Relaxed structures from a DFT study of these cases:
- tricarbonyl(1,3-cyclohexadiene)ruthenium adsorbed on a full inhibitor layer of acetic acid (bound by AcOH → C2H3O2* + ½ H2; 6.7 per nm²) on bare Cu(111)
- the reaction [C2H3O2]* + Ru(chd)(CO)3 → [C2H3O2]Ru(chd)(CO)2* + CO (Ru(chd)(CO)3 = tricarbonyl(1,3-cyclohexadiene)ruthenium) at a full inhibitor layer of acetic acid (bound by AcOH → C2H3O2* + ½ H2; 6.7 per nm²) on bare Cu(111)
- tricarbonyl(1,3-cyclohexadiene)ruthenium adsorbed on a full inhibitor layer of acetic acid (bound by AcOH → C2H3O2* + ½ H2; 6.7 per nm²), less one molecule per cell, on bare Cu(111)
- the reaction Ru(chd)(CO)3 → Ru(chd)(CO)2* + CO* (Ru(chd)(CO)3 = tricarbonyl(1,3-cyclohexadiene)ruthenium) at a full inhibitor layer of acetic acid (bound by AcOH → C2H3O2* + ½ H2; 6.7 per nm²), less one molecule per cell, on bare Cu(111)
- the reaction [C2H3O2]* + Ru(chd)(CO)3 → [C2H3O2]Ru(chd)(CO)2* + CO (Ru(chd)(CO)3 = tricarbonyl(1,3-cyclohexadiene)ruthenium) at a full inhibitor layer of acetic acid (bound by AcOH → C2H3O2* + ½ H2; 6.7 per nm²), less one molecule per cell, on bare Cu(111)

They can include metastable forms and reference structures, such as a clean host or a free molecule. Learned potentials proposed many of the starting structures, and made any amorphous part.

A slab (C27Cu108H35O21Ru), relaxed in r2SCAN+rVV10 with the first 54 atoms held:
192
Lattice="13.0813 0 0 -6.5407 11.3288 0 0 0 30" pbc="T T F"
Cu 2.907 0 6
Cu 7.267 0 6
Cu 11.628 0 6
Cu 0.727 1.259 6
Cu 5.087 1.259 6
Cu 9.448 1.259 6
Cu -1.454 2.518 6
Cu 2.907 2.518 6
Cu 7.267 2.518 6
Cu 0.727 3.776 6
Cu 5.087 3.776 6
Cu 9.448 3.776 6
Cu -1.454 5.035 6
Cu 2.907 5.035 6
Cu 7.267 5.035 6
Cu -3.634 6.294 6
Cu 0.727 6.294 6
Cu 5.087 6.294 6
Cu -1.454 7.553 6
Cu 2.907 7.553 6
Cu 7.267 7.553 6
Cu -3.634 8.811 6
Cu 0.727 8.811 6
Cu 5.087 8.811 6
Cu -5.814 10.07 6
Cu -1.453 10.07 6
Cu 2.907 10.07 6
Cu 1.454 0 8.056
Cu 5.814 0 8.056
Cu 10.174 0 8.056
Cu -0.727 1.259 8.056
Cu 3.634 1.259 8.056
Cu 7.994 1.259 8.056
Cu 1.454 2.518 8.056
Cu 5.814 2.518 8.056
Cu 10.174 2.518 8.056
Cu -0.727 3.776 8.056
Cu 3.634 3.776 8.056
Cu 7.994 3.776 8.056
Cu -2.907 5.035 8.056
Cu 1.454 5.035 8.056
Cu 5.814 5.035 8.056
Cu -0.727 6.294 8.056
Cu 3.634 6.294 8.056
Cu 7.994 6.294 8.056
Cu -2.907 7.553 8.056
Cu 1.454 7.553 8.056
Cu 5.814 7.553 8.056
Cu -5.087 8.811 8.056
Cu -0.727 8.811 8.056
Cu 3.634 8.811 8.056
Cu -2.907 10.07 8.056
Cu 1.454 10.07 8.056
Cu 5.814 10.07 8.056
Cu 8.722 -0.001 10.071
Cu 6.504 1.234 10.055
Cu 4.341 2.497 10.149
Cu 8.761 2.51 10.076
Cu 2.148 3.744 10.096
Cu 6.533 3.763 10.053
Cu -0.026 5.002 10.134
Cu 4.364 5.014 10.086
Cu -2.205 6.239 10.121
Cu 2.153 6.288 10.117
Cu 6.53 6.26 10.084
Cu -4.34 7.522 10.104
Cu -0.005 7.536 10.072
Cu 4.346 7.516 10.098
Cu -2.208 8.822 10.106
Cu 2.182 8.781 10.073
Cu 6.551 8.806 10.059
Cu -0.027 10.052 10.076
Cu 4.352 10.077 10.082
Cu -2.215 11.32 10.144
Cu 6.533 11.324 10.147
Cu 2.161 1.259 10.154
Cu 10.924 1.253 10.155
Cu -0.017 2.499 10.154
Cu 10.914 3.741 10.191
Cu 8.723 5.004 10.169
Cu -4.382 10.055 10.165
Cu 7.242 0.007 12.031
Cu 7.273 2.483 11.969
Cu 2.934 5.036 12.032
Cu -1.478 7.537 12.015
Cu 7.249 7.504 12.024
Cu 5.08 8.772 12.012
Cu 9.437 1.24 12.097
Cu 0.7 3.758 12.148
Cu 5.131 3.766 12.112
Cu 7.261 4.992 12.14
Cu 0.716 6.278 12.131
Cu 0.71 8.789 12.058
Cu 2.9 10.042 12.053
Cu 2.874 0 12.172
Cu 0.671 1.252 12.176
Cu 5.118 1.253 12.179
Cu 2.924 2.546 12.197
Cu 9.451 3.731 12.209
Cu -1.491 5.022 12.216
Cu 5.091 6.306 12.165
Cu 2.931 7.516 12.192
Cu -3.638 8.744 12.179
Cu -1.452 10.035 12.161
Cu 7.219 9.999 12.185
Cu 5.039 11.293 12.171
Cu 9.407 6.25 12.26
O 1.677 9.68 13.701
O 6.28 4.285 13.886
O 8.957 1.255 14.005
O 3.127 3.45 14.043
O 0.213 6.824 13.98
O 2.703 0.137 14.113
O 5.409 1.079 14.134
O 0.713 1.173 14.142
O 0.967 4.044 14.088
O -3.773 8.558 14.131
O 6.63 9.539 14.068
O -1.241 10.164 14.119
O 4.797 10.837 14.099
O 5.204 6.224 14.175
O 2.89 7.88 14.225
O 9.285 3.443 14.282
O -1.491 5.422 14.334
O 9.031 6.363 14.449
C 2.2 8.865 14.549
C 2.127 4.03 14.574
C 5.718 5.174 14.62
C 5.597 10.015 14.626
C 1.699 0.616 14.7
C 8.791 2.316 14.65
C -0.775 6.432 14.65
C -1.237 11.284 14.701
C -4.114 7.584 14.835
H 11.227 2.203 15.386
H 6.881 2.421 15.444
H -1.358 8.289 15.417
Cu 10.05 4.874 15.584
H 2.926 5.71 15.555
C 7.885 2.236 15.838
C 2.364 4.814 15.839
C -1.122 7.299 15.822
H 4.914 8.479 15.89
H 0.244 3.379 16.029
C 1.926 9.191 15.985
C 5.279 9.504 16.005
C 5.699 4.917 16.094
H 0.846 9.237 16.12
C 1.694 0.524 16.203
H 7.899 1.228 16.245
C 8.445 7.891 16.211
H 2.319 10.189 16.188
C -1.332 11.271 16.206
H 5.266 3.933 16.276
H 1.424 5.129 16.288
H -4.838 8.955 16.274
C 11.565 2.189 16.416
H -1.961 6.916 16.395
H 7.539 7.318 16.404
H 2.961 4.245 16.55
H 6.721 4.902 16.464
H -0.255 7.397 16.472
H 4.512 10.113 16.473
H -1.952 10.436 16.53
H -4.189 11.054 16.536
H 0.68 0.372 16.568
H 4.805 0.885 16.57
H 2.059 1.468 16.616
H 8.106 2.97 16.605
H 5.134 5.684 16.618
H 6.174 9.472 16.623
H -0.336 11.136 16.63
H 2.367 8.461 16.661
C -0.322 2.856 16.783
H -3.909 7.615 16.976
H 9.829 1.255 17.244
C 9.394 4.799 17.358
C 10.822 1.62 17.477
Ru -1.954 3.871 17.837
O 8.409 5.262 17.79
C -0.023 2.843 18.181
C -1.097 5.47 18.343
H 5.194 11.2 18.283
H 0.804 3.47 18.505
C 11.53 0.897 18.607
O -0.501 6.348 18.786
H 0.612 0.927 18.867
C -0.244 1.598 19.004
H 10.859 0.814 19.464
C 10.398 3.568 19.558
H -0.254 1.863 20.063
O 9.974 3.329 20.595

A slab (C27Cu108H35O21Ru), relaxed in r2SCAN+rVV10 with the first 54 atoms held:
192
Lattice="13.0813 0 0 -6.5407 11.3288 0 0 0 30" pbc="T T F"
Cu 2.907 0 6
Cu 7.267 0 6
Cu 11.628 0 6
Cu 0.727 1.259 6
Cu 5.087 1.259 6
Cu 9.448 1.259 6
Cu -1.454 2.518 6
Cu 2.907 2.518 6
Cu 7.267 2.518 6
Cu 0.727 3.776 6
Cu 5.087 3.776 6
Cu 9.448 3.776 6
Cu -1.454 5.035 6
Cu 2.907 5.035 6
Cu 7.267 5.035 6
Cu -3.634 6.294 6
Cu 0.727 6.294 6
Cu 5.087 6.294 6
Cu -1.454 7.553 6
Cu 2.907 7.553 6
Cu 7.267 7.553 6
Cu -3.634 8.811 6
Cu 0.727 8.811 6
Cu 5.087 8.811 6
Cu -5.814 10.07 6
Cu -1.453 10.07 6
Cu 2.907 10.07 6
Cu 1.454 0 8.056
Cu 5.814 0 8.056
Cu 10.174 0 8.056
Cu -0.727 1.259 8.056
Cu 3.634 1.259 8.056
Cu 7.994 1.259 8.056
Cu 1.454 2.518 8.056
Cu 5.814 2.518 8.056
Cu 10.174 2.518 8.056
Cu -0.727 3.776 8.056
Cu 3.634 3.776 8.056
Cu 7.994 3.776 8.056
Cu -2.907 5.035 8.056
Cu 1.454 5.035 8.056
Cu 5.814 5.035 8.056
Cu -0.727 6.294 8.056
Cu 3.634 6.294 8.056
Cu 7.994 6.294 8.056
Cu -2.907 7.553 8.056
Cu 1.454 7.553 8.056
Cu 5.814 7.553 8.056
Cu -5.087 8.811 8.056
Cu -0.727 8.811 8.056
Cu 3.634 8.811 8.056
Cu -2.907 10.07 8.056
Cu 1.454 10.07 8.056
Cu 5.814 10.07 8.056
Cu 2.175 1.248 10.15
Cu 6.506 1.237 10.054
Cu 10.9 1.258 10.136
Cu 4.346 2.497 10.148
Cu 8.74 2.492 10.084
Cu 2.155 3.734 10.079
Cu 6.53 3.766 10.059
Cu -0.025 5.008 10.125
Cu 4.364 5.02 10.077
Cu 8.7 4.993 10.102
Cu -2.182 6.277 10.076
Cu 2.151 6.279 10.082
Cu 6.531 6.286 10.123
Cu 4.354 7.539 10.131
Cu 0.001 7.555 10.081
Cu 8.701 7.552 10.087
Cu -2.207 8.804 10.127
Cu 2.185 8.789 10.083
Cu -0.021 10.048 10.074
Cu 4.349 10.045 10.092
Cu -6.52 11.305 10.135
Cu -2.208 11.315 10.133
Cu 2.189 11.315 10.088
Cu -0.007 2.492 10.169
Cu 10.896 3.754 10.171
Cu 6.537 8.794 10.163
Cu -4.38 10.046 10.18
Cu 7.253 0.019 12.027
Cu 7.256 2.472 11.987
Cu 2.904 5.018 12.003
Cu 9.433 6.244 12.021
Cu 5.111 3.762 12.112
Cu 7.251 4.977 12.134
Cu 0.705 6.294 12.112
Cu -1.437 7.539 12.073
Cu 2.865 7.48 12.125
Cu 0.749 8.853 12.088
Cu -1.432 10.046 12.134
Cu 2.894 10.058 12.117
Cu 5.069 11.303 12.08
Cu 0.724 1.215 12.206
Cu 5.114 1.246 12.187
Cu 9.436 1.215 12.173
Cu 2.923 2.542 12.182
Cu 9.394 3.737 12.189
Cu 0.722 3.794 12.158
Cu -1.528 5.017 12.181
Cu 5.039 6.293 12.153
Cu 7.27 7.482 12.171
Cu -3.621 8.746 12.198
Cu 5.038 8.814 12.151
Cu -3.634 11.297 12.17
Cu 11.625 2.477 12.258
Cu 7.236 10.018 12.265
O -0.326 7.142 13.782
O 1.828 9.547 13.831
O 6.12 4.199 13.861
O 2.857 0.079 14.109
O 5.541 1.032 14.117
O 8.929 1.313 14.091
C -1.356 2.637 14.107
O 3.091 3.256 14.073
O 8.961 3.559 14.126
O 1.105 4.301 14.052
O 4.972 6.096 14.134
O 7.732 6.958 14.058
O 2.546 7.447 14.101
O -3.455 8.163 14.097
O 4.887 9.14 14.091
O -1.108 10.116 14.053
O 0.941 1.236 14.175
O -1.684 5.416 14.168
O 7.034 9.748 14.251
C 8.666 2.435 14.627
C 2.182 3.95 14.616
C 5.589 5.11 14.591
C -0.946 6.341 14.57
C 8.765 7.417 14.637
C 2.198 8.554 14.558
C 1.959 0.717 14.714
C 5.964 9.302 14.737
C -1.032 11.218 14.66
O -1.318 2.794 15.238
H 6.837 2.343 15.576
C 7.88 2.407 15.896
H 2.769 5.477 15.92
C 2.404 4.449 16.011
H 9.394 5.963 16.019
C -0.74 6.57 16.033
C 2.171 8.772 16.039
C 5.746 4.974 16.075
C 8.995 6.981 16.056
H 5.914 7.766 16.148
C 2.138 0.883 16.196
C 5.945 8.857 16.173
C -0.93 11.138 16.16
H 10.098 0.5 16.253
H 6.796 5.136 16.32
H 0.322 6.45 16.251
H -1.009 7.602 16.264
H 2.627 9.735 16.264
H 12.559 0.231 16.385
H 3.159 1.211 16.389
H 5.491 3.963 16.386
H 1.13 8.811 16.365
H 0.085 10.827 16.417
H 8.116 1.523 16.481
H 8.022 3.31 16.475
H 3.142 3.851 16.538
H -1.623 10.381 16.526
H 5.413 0.77 16.629
H 1.429 1.604 16.597
H 1.465 4.466 16.555
H 5.128 5.699 16.599
H -1.323 5.875 16.63
H 8.06 6.953 16.61
H -3.371 7.63 16.554
H 2.686 7.969 16.562
H 5.04 9.202 16.671
H 6.83 9.188 16.713
H -4.539 11.242 16.68
C 10.569 0.66 17.22
C 11.981 0.485 17.269
Ru -1.484 2.623 17.609
C 10.094 3.686 17.983
H 8.738 0.693 18.345
C -0.306 3.917 18.28
C 9.754 0.304 18.45
O 9.204 4.278 18.42
C -0.458 0.906 18.45
H 3.115 10.541 18.519
H 0.616 0.866 18.575
O 0.377 4.665 18.833
C 11.724 1.529 19.407
C 10.408 0.857 19.727
H 9.751 1.584 20.21
H -0.885 2.018 20.254
H 10.577 0.058 20.46

A slab (C27Cu108H35O21Ru), relaxed in r2SCAN+rVV10 with the first 54 atoms held:
192
Lattice="13.0813 0 0 -6.5407 11.3288 0 0 0 30" pbc="T T F"
Cu 2.907 0 6
Cu 7.267 0 6
Cu 11.628 0 6
Cu 0.727 1.259 6
Cu 5.087 1.259 6
Cu 9.448 1.259 6
Cu -1.454 2.518 6
Cu 2.907 2.518 6
Cu 7.267 2.518 6
Cu 0.727 3.776 6
Cu 5.087 3.776 6
Cu 9.448 3.776 6
Cu -1.454 5.035 6
Cu 2.907 5.035 6
Cu 7.267 5.035 6
Cu -3.634 6.294 6
Cu 0.727 6.294 6
Cu 5.087 6.294 6
Cu -1.454 7.553 6
Cu 2.907 7.553 6
Cu 7.267 7.553 6
Cu -3.634 8.811 6
Cu 0.727 8.811 6
Cu 5.087 8.811 6
Cu -5.814 10.07 6
Cu -1.453 10.07 6
Cu 2.907 10.07 6
Cu 1.454 0 8.056
Cu 5.814 0 8.056
Cu 10.174 0 8.056
Cu -0.727 1.259 8.056
Cu 3.634 1.259 8.056
Cu 7.994 1.259 8.056
Cu 1.454 2.518 8.056
Cu 5.814 2.518 8.056
Cu 10.174 2.518 8.056
Cu -0.727 3.776 8.056
Cu 3.634 3.776 8.056
Cu 7.994 3.776 8.056
Cu -2.907 5.035 8.056
Cu 1.454 5.035 8.056
Cu 5.814 5.035 8.056
Cu -0.727 6.294 8.056
Cu 3.634 6.294 8.056
Cu 7.994 6.294 8.056
Cu -2.907 7.553 8.056
Cu 1.454 7.553 8.056
Cu 5.814 7.553 8.056
Cu -5.087 8.811 8.056
Cu -0.727 8.811 8.056
Cu 3.634 8.811 8.056
Cu -2.907 10.07 8.056
Cu 1.454 10.07 8.056
Cu 5.814 10.07 8.056
Cu 6.505 1.234 10.057
Cu 8.746 2.493 10.082
Cu 2.151 3.74 10.088
Cu 6.526 3.76 10.055
Cu -0.029 5.011 10.133
Cu 4.362 5.011 10.083
Cu 8.711 4.998 10.113
Cu -2.201 6.275 10.105
Cu 2.145 6.287 10.104
Cu 6.533 6.279 10.102
Cu -0.002 7.548 10.077
Cu 4.34 7.512 10.091
Cu -4.359 7.551 10.089
Cu -2.193 8.811 10.12
Cu 2.189 8.786 10.076
Cu 6.56 8.795 10.093
Cu -0.018 10.051 10.072
Cu 4.351 10.07 10.089
Cu -2.209 11.319 10.139
Cu 2.184 11.317 10.084
Cu 10.914 1.238 10.182
Cu 2.168 1.252 10.153
Cu -0.008 2.499 10.173
Cu 4.341 2.497 10.156
Cu 10.893 3.752 10.174
Cu -4.374 10.06 10.163
Cu 6.536 11.313 10.158
Cu 7.254 0.017 12.036
Cu 7.245 2.473 11.984
Cu 2.907 5.039 12.014
Cu 5.074 8.762 12.007
Cu 5.094 3.772 12.133
Cu 7.228 4.957 12.097
Cu 0.719 6.305 12.135
Cu 9.403 6.257 12.095
Cu 7.257 7.508 12.116
Cu -1.426 7.55 12.075
Cu 0.75 8.836 12.063
Cu 2.911 10.031 12.093
Cu -1.416 10.058 12.142
Cu 0.716 1.22 12.197
Cu 9.421 1.216 12.154
Cu 5.108 1.254 12.187
Cu 2.911 2.552 12.193
Cu 9.384 3.729 12.204
Cu 0.718 3.803 12.173
Cu -1.533 5.033 12.184
Cu 5.063 6.298 12.153
Cu 2.915 7.504 12.171
Cu -3.582 8.783 12.172
Cu 7.253 9.997 12.2
Cu -3.642 11.313 12.182
Cu 5.061 11.259 12.225
Cu 11.618 2.492 12.251
O 8.22 6.716 13.825
O -0.236 7.106 13.831
O 1.766 9.626 13.772
O 6.072 4.19 13.89
O 2.8 0.074 14.133
O 5.46 1.065 14.125
O 8.901 1.266 14.056
C -1.385 2.65 14.1
O 3.057 3.236 14.091
O 8.908 3.511 14.141
O 1.073 4.285 14.082
O 5.173 6.218 14.149
O -3.476 8.443 14.145
O 6.84 9.514 14.102
O -1.115 10.148 14.071
O 4.871 10.592 14.13
O 0.854 1.177 14.166
O -1.718 5.466 14.154
O 2.759 7.667 14.187
C 8.62 2.373 14.613
C 2.173 3.97 14.623
C 5.695 5.176 14.61
C -0.978 6.379 14.584
C -4.21 7.531 14.58
C 2.175 8.704 14.567
C 5.727 9.806 14.632
C 1.883 0.699 14.722
C -1.113 11.255 14.674
O -1.351 2.816 15.229
H 6.775 2.384 15.547
H 5.103 8.075 15.627
H 2.949 5.544 15.765
C 7.815 2.3 15.871
C 5.383 9.095 15.912
C 2.473 4.577 15.961
C -0.959 6.699 16.045
C 1.891 8.923 16.02
C 5.918 5.068 16.089
C 8.735 7.322 16.054
H 0.809 8.875 16.149
C 2.037 0.904 16.204
H -1.28 7.736 16.168
C -1.132 11.189 16.179
H 6.993 5.068 16.273
H 9.102 6.326 16.305
H 7.679 7.352 16.317
H 2.214 9.926 16.304
H 10.057 0.581 16.362
H 3.047 1.255 16.404
H 7.948 1.337 16.355
H 0.064 6.621 16.416
H 4.551 9.572 16.421
H 8.044 3.114 16.548
H 3.156 3.955 16.536
H 5.529 4.118 16.452
H 1.557 4.756 16.515
H -1.92 10.501 16.485
H -0.179 10.792 16.532
H 12.492 0.282 16.566
H 5.253 0.842 16.619
H 1.31 1.626 16.571
H 5.452 5.896 16.618
H -1.607 6.029 16.603
H -3.796 8.078 16.61
H 2.371 8.17 16.641
H 6.251 9.045 16.568
H -4.634 11.277 16.719
C 10.501 0.81 17.327
C 11.91 0.613 17.418
Ru -1.53 2.775 17.589
C 10.058 3.881 17.846
C -0.334 4.09 18.186
O 9.165 4.518 18.213
H 8.657 0.974 18.411
C 9.656 0.559 18.561
C -0.538 1.115 18.571
H 0.535 1.073 18.711
O 0.356 4.856 18.707
H 2.982 10.807 18.698
C 11.636 1.816 19.465
C 10.308 1.176 19.81
H 9.656 1.937 20.246
H -0.983 2.36 20.283
H 10.463 0.419 20.589

A slab (C18Cu108H27O18), relaxed in r2SCAN+rVV10 with the first 54 atoms held:
171
Lattice="13.0813 0 0 -6.5407 11.3288 0 0 0 25" pbc="T T F"
Cu 2.907 0 6
Cu 7.267 0 6
Cu 11.628 0 6
Cu 0.727 1.259 6
Cu 5.087 1.259 6
Cu 9.448 1.259 6
Cu -1.454 2.518 6
Cu 2.907 2.518 6
Cu 7.267 2.518 6
Cu 0.727 3.776 6
Cu 5.087 3.776 6
Cu 9.448 3.776 6
Cu -1.454 5.035 6
Cu 2.907 5.035 6
Cu 7.267 5.035 6
Cu -3.634 6.294 6
Cu 0.727 6.294 6
Cu 5.087 6.294 6
Cu -1.454 7.553 6
Cu 2.907 7.553 6
Cu 7.267 7.553 6
Cu -3.634 8.811 6
Cu 0.727 8.811 6
Cu 5.087 8.811 6
Cu -5.814 10.07 6
Cu -1.453 10.07 6
Cu 2.907 10.07 6
Cu 1.454 0 8.056
Cu 5.814 0 8.056
Cu 10.174 0 8.056
Cu -0.727 1.259 8.056
Cu 3.634 1.259 8.056
Cu 7.994 1.259 8.056
Cu 1.454 2.518 8.056
Cu 5.814 2.518 8.056
Cu 10.174 2.518 8.056
Cu -0.727 3.776 8.056
Cu 3.634 3.776 8.056
Cu 7.994 3.776 8.056
Cu -2.907 5.035 8.056
Cu 1.454 5.035 8.056
Cu 5.814 5.035 8.056
Cu -0.727 6.294 8.056
Cu 3.634 6.294 8.056
Cu 7.994 6.294 8.056
Cu -2.907 7.553 8.056
Cu 1.454 7.553 8.056
Cu 5.814 7.553 8.056
Cu -5.087 8.811 8.056
Cu -0.727 8.811 8.056
Cu 3.634 8.811 8.056
Cu -2.907 10.07 8.056
Cu 1.454 10.07 8.056
Cu 5.814 10.07 8.056
Cu 6.507 1.24 10.06
Cu 10.898 1.217 10.132
Cu 0.011 2.501 10.134
Cu 4.335 2.495 10.142
Cu 8.74 2.495 10.089
Cu 2.154 3.743 10.096
Cu 6.531 3.751 10.052
Cu 10.885 3.772 10.122
Cu -0.023 5.012 10.133
Cu 4.362 5.017 10.085
Cu 8.708 5.004 10.111
Cu -2.195 6.28 10.113
Cu 2.148 6.29 10.107
Cu 6.529 6.279 10.108
Cu -0.004 7.549 10.081
Cu 4.344 7.51 10.11
Cu -4.357 7.554 10.093
Cu -2.19 8.81 10.139
Cu 2.19 8.784 10.076
Cu 6.561 8.794 10.097
Cu -0.025 10.053 10.075
Cu 4.353 10.061 10.088
Cu -2.211 11.316 10.146
Cu 2.182 11.319 10.089
Cu 2.168 1.25 10.162
Cu -4.372 10.061 10.171
Cu 6.54 11.312 10.155
Cu 7.257 0.018 12.034
Cu 7.269 2.466 12.015
Cu 2.903 5.04 12.024
Cu 5.078 8.764 12.025
Cu 11.611 2.489 12.082
Cu 5.089 3.768 12.095
Cu 7.246 4.956 12.082
Cu 0.725 6.302 12.132
Cu 9.415 6.26 12.094
Cu -1.424 7.538 12.102
Cu 7.259 7.507 12.119
Cu 0.746 8.832 12.058
Cu 2.911 10.037 12.086
Cu 2.885 0.007 12.2
Cu 9.432 1.228 12.176
Cu 0.681 1.258 12.204
Cu 5.109 1.262 12.167
Cu 2.912 2.555 12.204
Cu 9.421 3.724 12.19
Cu 0.698 3.787 12.191
Cu -1.523 4.993 12.185
Cu 5.063 6.295 12.198
Cu 2.918 7.506 12.192
Cu -3.582 8.79 12.186
Cu 7.248 10 12.2
Cu -1.422 10.066 12.17
Cu 5.056 11.284 12.206
O 6.243 4.167 13.775
O 8.219 6.72 13.83
O -0.274 7.082 13.838
O 1.735 9.639 13.75
O 2.728 0.117 14.147
O 5.511 1.14 14.094
O 9.14 1.317 14.126
O 3.063 3.197 14.115
O 9.19 3.565 14.149
O 1.083 4.256 14.098
O 6.852 9.56 14.122
O -1.147 10.223 14.108
O 4.855 10.587 14.085
O 0.756 1.19 14.168
O -1.626 5.329 14.168
O 5.189 6.087 14.225
O 2.766 7.712 14.22
O -3.483 8.449 14.168
C 5.784 5.051 14.587
C -0.913 6.261 14.593
C -4.208 7.526 14.589
C 2.174 8.753 14.572
C 5.453 0.017 14.674
C 1.737 0.63 14.73
C 9.11 2.439 14.709
C 2.161 3.902 14.652
C 5.757 9.908 14.652
H 2.729 5.46 15.947
C 2.408 4.418 16.045
C 6.016 4.765 16.039
H 5.049 8.418 15.955
C 1.918 9.04 16.019
C 5.487 9.418 16.049
C -0.794 6.498 16.068
C 8.753 7.283 16.063
C 5.506 0.031 16.179
C 1.743 0.583 16.236
C 8.944 2.41 16.206
H 7.093 4.765 16.213
H 0.837 9.042 16.17
H 2.281 10.044 16.244
H 5.652 3.76 16.256
H 9.175 6.299 16.284
H 0.262 6.548 16.334
H 7.697 7.257 16.331
H -1.238 7.47 16.295
H 7.9 2.174 16.427
H 6.555 0.039 16.485
H 3.192 3.851 16.541
H 0.752 0.792 16.636
H 5.032 0.932 16.563
H 2.443 1.339 16.599
H 9.566 1.623 16.632
H 9.195 3.373 16.645
H 1.487 4.394 16.625
H -1.292 5.713 16.632
H -3.808 8.051 16.63
H 6.413 9.337 16.614
H 4.777 10.066 16.558
H -1.512 10.469 16.584
H -4.438 10.938 16.568
H 5.529 5.501 16.675
H 2.39 8.303 16.665
